Computed values

[B3LYP-D4/C-PCM] first transition state in the aqueous cleavage of the Zr-N bond of Zr(OH)3-NHZr(OH)3 (a cluster model of the oxidised surface of a nitride of Zr) by F⁻, 3 further explicit waters, etchant at 1 mol/L, a path on which the metal first binds the new group; at this point: Zr-F forms: interatomic distance r(Zr-N) for the bond to the departing group = 2.294 Å, imaginary frequency magnitude = 108 1/cm, r(Zr–F, forming) = 2.875 Å, ∠(forming bond, bond to LG) = 89 degrees
[ωB97X-D3(BJ)] gaseous Zr(NH2)3, name: triamidozirconium: distance between the central Zr atom and a coordinating N atom = 2.047 Å, θ(N–Zr–N) = 120 degrees
[ωB97X-D3(BJ)] gaseous Zr(NMe2)2⁻, doublet, anion of: bis(dimethylamido)zirconium: distance between the central Zr atom and a coordinating N atom = 2.086 Å, θ(N–Zr–N) = 129 degrees
[ωB97X-D3(BJ)] reactant complex of the gas-phase reaction Zr(N(CH3)2)4 + cyclo[OSiH2OSiH2] → Zr(OSiH2OSiH2N(CH3)2)(N(CH3)2)3, singlet; second reactant: a molecular model of a siloxane ring of two Si; surface modeled: silica: Zr–N distance (bond broken in the reaction) = 2.22 Å, MBO(Zr–N) for the bond broken during the reaction = 0.49, Si–O distance (bond broken in the reaction) = 1.71 Å, MBO(Si–O) for the bond broken during the reaction = 0.98, d(Zr–O) for the bond formed by the reaction = 3.53 Å, Zr–O Mayer BO (bond made in the reaction) = 0.03
[PBE0-D3(BJ)] gaseous Zr(NHtBu)(OMe)3: central-atom-to-ligand Zr-N distance = 2.050 Å, central-atom-to-ligand Zr-O distance = 1.931 Å, IAO partial charge of the central Zr atom = 1.56 e, net Bader charge on the Zr center = 2.59 e
[PBE0-D3(BJ)] gaseous Zr(hmds)(OMe)3, hmds: bis(trimethylsilyl)amido: central-atom-to-ligand Zr-N distance = 2.081 Å, central-atom-to-ligand Zr-O distance = 1.918 Å, IAO partial charge of the central Zr atom = 1.57 e, net Bader charge on the Zr center = 2.60 e
[B3LYP-D4/C-PCM] the first intermediate in the aqueous cleavage of the Zr-N bond of Zr(OH)3-NH2 (a cluster model of the oxidised surface of a nitride of Zr) by HF2⁻, 3 further explicit waters, etchant at 1 mol/L, a path on which the metal first binds the new group; at this point: with the bond whole and a new group other than water on the metal: interatomic distance r(Zr-N) for the bond to the departing group = 2.421 Å, Zr–F distance to the incoming group = 2.053 Å, ∠(new bond, bond to LG) = 79 degrees
[B3LYP-D4/C-PCM] second transition state in the aqueous cleavage of the Zr-N bond of Zr(OH)3-NH2 (a cluster model of the oxidised surface of a nitride of Zr) by H3PO4, 3 further explicit waters, etchant at 1 mol/L, a path on which the metal first binds the new group; at this point: Zr-O forms: interatomic distance r(Zr-N) for the bond to the departing group = 2.353 Å, imaginary frequency magnitude = 143 1/cm, r(Zr–O, forming) = 3.000 Å, ∠(forming bond, bond to LG) = 125 degrees